{"compound": "NaRbNbSe2", "space_group": "P3m1", "method": "PET-OMat-S (machine-learned potential)", "lowest Γ-point phonon frequency excluding acoustic modes (imaginary reported as negative) [cm-1]": 51.62}
{"compound": "Janus SnSSe", "system": "+0.75% equibiaxial strain in (0001)", "method": "PBE+D3(BJ)", "lowest Γ-point phonon frequency excluding acoustic modes (imaginary reported as negative) [cm-1]": 142.1}
{"compound": "GeAsSe", "system": "sheet, -1% uniaxial strain in its plane, at right angles to a shortest lattice vector", "method": "SevenNet-l3i5 (machine-learned potential)", "lowest Γ-point phonon frequency excluding acoustic modes (imaginary reported as negative) [cm-1]": 21.31}
{"compound": "W2MoO9", "space_group": "Cmmm", "method": "PET-OMAD-S (machine-learned potential)", "lowest Γ-point phonon frequency excluding acoustic modes (imaginary reported as negative) [cm-1]": -307.0}